DFT results

Calculations on Cd_{Al} in rhombohedral In₂Ga₂AlSb₅ (R3m) (1 in 4) with r²SCAN yield a substitution energy E_sub of 0.66 eV.
Calculations on a freestanding sheet of trigonal VAsBr (P3m1) (3 layers) with PBE+D3(BJ) (remark: doubtful) yield a work function of 3.81 eV.
With PW91, we obtain for a neutral K vacancy (next to 3 Br and 3 Cl) in K3Cl2Br (P-6m2) (24-atom cell, from the pure elements) (remark: doubtful: it includes the strain energy of another functional's geometry) a defect formation enthalpy ΔHf of 4.66 eV.
Calculations on tetragonal SnSi₂Ge₃ (I-4m2) with GGA-PBE (remark: doubtful: it includes the strain energy of another functional's geometry) yield an E_f of 0.09 eV per atom.
Calculations on monoclinic TiMoPt₂Ni₂ (Cm) with GGA-PBEsol yield a minimum distance between any two atoms of 2.606 Å.
Calculations on monoclinic GeSiO₄ (P2₁/c) with r²SCAN yield an E_f of -2.33 eV per atom.
With PET-OMat-S (machine-learned potential), we obtain for Sb_{Se} (site 2 of 4) in triclinic Te₅Se₄ (P1) (1 in 16) a substitution energy E_sub of 0.23 eV.
With PBE+rVV10L+U, we obtain for trigonal Cu₂CdSnO₄ (P312) (remark: doubtful) a density of states within about 0.4 eV of the Fermi energy of 0.134 states/eV per atom.